{"compound": "NbWAl10", "space_group": "P312", "method": "r2SCAN", "density of states within about 0.4 eV of the Fermi energy [states/eV per atom]": 0.355, "G_VRH [GPa]": 96.25, "Hill Young's modulus EH [GPa]": 231.1, "elastic constant C11 [GPa]": 244.1, "elastic constant C12 [GPa]": 68.75, "elastic constant C13 [GPa]": 63.79}
{"compound": "Cd4SSe2Te", "space_group": "R3m", "method": "PET-MAD-S 1.6 (machine-learned potential)", "V/N [Å³/atom]": 23.4}